{"compound": "TiNb2V3N6", "space_group": "P1", "system": "neutral vanadium-on-Nb antisite defect (site 1 of 2), 36-atom cell, from the pure elements", "method": "HSE", "remark": "doubtful: it includes the strain energy of another functional's geometry", "formation energy [eV]": 0.2}
{"compound": "Cs2PdI2Cl4", "space_group": "I4/mmm", "system": "point defect I_Cl⁰, 36-atom cell, from the pure elements", "method": "MACE-MPA-0+D3(BJ) (machine-learned potential)", "formation energy [eV]": 0.6}
{"compound": "Mg5Ta3N8", "space_group": "R-3m", "system": "point defect O_i⁰, 32-atom cell, from the pure elements", "method": "GGA-PBEsol", "formation energy [eV]": 1.0}
{"compound": "In3Ga4P5As2", "space_group": "Cm", "system": "neutral P-on-In antisite (site 3 of 3), 42-atom cell, from the pure elements", "method": "r²SCAN", "formation energy [eV]": 2.0}
{"compound": "Ru2CoNiAl4", "space_group": "P4/mmm", "system": "neutral Ru vacancy (site 2 of 2), 32-atom cell, from the pure elements", "method": "HSE", "remark": "doubtful: it includes the strain energy of another functional's geometry", "formation energy [eV]": 2.1}
{"compound": "LaYBiTe", "space_group": "R3m", "system": "point defect V_Y⁰, 52-atom cell, from the pure elements", "method": "HSE", "remark": "doubtful: it includes the strain energy of another functional's geometry", "formation energy [eV]": 1.8}
{"compound": "Sc4TiAs5", "space_group": "I4/m", "system": "point defect V_As⁰ (next to 4 Sc and 2 Ti), 40-atom cell, from the pure elements", "method": "GGA-PBEsol", "formation energy [eV]": 3.0}
{"compound": "Hf2TiSe2Te4", "system": "point defect V_Te⁰ (next to 1 Hf and 2 Ti) in a sheet, 27-atom cell, from the pure elements", "method": "HSE", "remark": "doubtful: it includes the strain energy of another functional's geometry", "formation energy [eV]": 2.0}
{"compound": "LaRh2P2", "space_group": "P3221", "system": "point defect La_i⁰, 30-atom cell, from the pure elements", "method": "PET-MAD-S 1.6 (machine-learned potential)", "formation energy [eV]": 3.2}
{"compound": "Pd2Ag7", "space_group": "P-62m", "system": "point defect Pd_Ag⁰ (13-fold site), 27-atom cell, Ag-rich", "method": "r²SCAN", "formation energy [eV]": 0.0}
{"compound": "Mo12PtSi3", "space_group": "Pmmm", "system": "point defect V_Mo⁰ (site 5 of 5), 32-atom cell, from the pure elements", "method": "PET-OMAD-S (machine-learned potential)", "formation energy [eV]": 2.7}
{"compound": "Zr4Co7Ge3Si3", "space_group": "R3m", "system": "point defect Si_Co⁰ (6-fold site), 34-atom cell, from the pure elements", "method": "r2SCAN+rVV10", "remark": "doubtful: it includes the strain energy of another functional's geometry", "formation energy [eV]": 2.8}
{"compound": "Ti3Co5B2", "space_group": "P4/mbm", "system": "point defect C_i⁰, 40-atom cell, from the pure elements", "method": "PET-OMat-S (machine-learned potential)", "formation energy [eV]": 1.0}
{"compound": "Hf4NiGe", "space_group": "I422", "system": "point defect Ge_Ni⁰, 24-atom cell, from the pure elements", "method": "SCAN+rVV10", "remark": "doubtful: it includes the strain energy of another functional's geometry", "formation energy [eV]": -1.4}
{"compound": "RbYTl2Cl6", "space_group": "R3", "system": "point defect V_Tl⁰ (site 2 of 2), 30-atom cell, from the pure elements", "method": "r²SCAN", "remark": "doubtful: it includes the strain energy of another functional's geometry", "formation energy [eV]": 2.9}
{"compound": "In2Al2N3P", "space_group": "Pm", "system": "point defect P_i⁰, 32-atom cell, from the pure elements", "method": "SCAN+rVV10", "remark": "doubtful: it includes the strain energy of another functional's geometry", "formation energy [eV]": 2.7}
{"compound": "CsMgInAs2", "space_group": "C2/m", "system": "point defect V_As⁰ (5-fold site), 30-atom cell, from the pure elements", "method": "DFT-LDA", "remark": "doubtful: it includes the strain energy of another functional's geometry", "formation energy [eV]": 2.5}
{"compound": "Sr2NiCuAs2", "space_group": "P-6m2", "system": "point defect V_Cu⁰, 24-atom cell, from the pure elements", "method": "r²SCAN", "formation energy [eV]": 0.7}
{"compound": "SrAuAs", "space_group": "P-6m2", "system": "point defect O_i⁰, 36-atom cell, from the pure elements", "method": "SevenNet-0 (machine-learned potential)", "formation energy [eV]": -2.0}
{"compound": "Y4BiAs2Se", "space_group": "P2/m", "system": "point defect V_As⁰ (site 1 of 2), 32-atom cell, from the pure elements", "method": "r²SCAN", "formation energy [eV]": 4.4}
{"compound": "AlB3P4", "space_group": "R3m", "system": "neutral B-on-P antisite (site 3 of 4), 32-atom cell, from the pure elements", "method": "HSE", "remark": "doubtful: it includes the strain energy of another functional's geometry", "formation energy [eV]": 1.5}
{"compound": "Ba2ZnUO6", "space_group": "Fm-3m", "system": "point defect Zn_Ba⁰, 30-atom cell, from the pure elements", "method": "GGA-PBEsol", "formation energy [eV]": 4.8}
{"compound": "La4IrSe2S", "space_group": "P2/m", "system": "neutral Ir vacancy, 32-atom cell, from the pure elements", "method": "GGA-PBEsol", "formation energy [eV]": 1.3}
{"compound": "Ni3CuAl2", "space_group": "P4/mmm", "system": "neutral Ni-on-Cu antisite, 24-atom cell, from the pure elements", "method": "SCAN+rVV10", "formation energy [eV]": 0.2}
{"compound": "MgY2Sn9", "space_group": "P4/mmm", "system": "point defect H_i⁰, 24-atom cell, from the pure elements", "method": "MACE-MPA-0 (machine-learned potential)", "formation energy [eV]": 0.5}
{"compound": "InAl2NAs2", "space_group": "I-4m2", "system": "point defect V_As⁰, 30-atom cell, from the pure elements", "method": "DFT-LDA", "remark": "doubtful: it includes the strain energy of another functional's geometry", "formation energy [eV]": 1.3}
{"compound": "CdZn3S3Se", "space_group": "Pma2", "system": "point defect V_Zn⁰ (next to 2 S and 2 Se), 32-atom cell, from the pure elements", "method": "r2SCAN+rVV10", "formation energy [eV]": 4.1}
{"compound": "Mo2RhPt", "space_group": "P4/mmm", "system": "point defect Pt_Mo⁰, 32-atom cell, from the pure elements", "method": "r2SCAN+rVV10+SOC", "formation energy [eV]": 0.2}
{"compound": "Hf3Zr3Nb2N8", "space_group": "C2/m", "system": "point defect V_Nb⁰, 48-atom cell, from the pure elements", "method": "MS1", "remark": "doubtful: it includes the strain energy of another functional's geometry", "formation energy [eV]": 0.5}
{"compound": "LaIrSiP", "space_group": "P4/nmm", "system": "neutral P vacancy, 32-atom cell, from the pure elements", "method": "PET-MAD-S 1.6 (machine-learned potential)", "formation energy [eV]": 2.2}
{"compound": "TiRhAl5", "space_group": "P4/mmm", "system": "neutral Ti vacancy, 28-atom cell, from the pure elements", "method": "HSE", "remark": "doubtful: it includes the strain energy of another functional's geometry", "formation energy [eV]": 1.5}
{"compound": "Ni2CuIn", "space_group": "I-4m2", "system": "point defect V_Cu⁰, 32-atom cell, from the pure elements", "method": "OFR2", "remark": "doubtful: it includes the strain energy of another functional's geometry", "formation energy [eV]": 0.6}